Rb₂NiO₂ [#139], neutral V_Ni defect
functional: r2SCAN+U
net moment change per monovacancy (ΔM_vac): 2 Bohr magnetons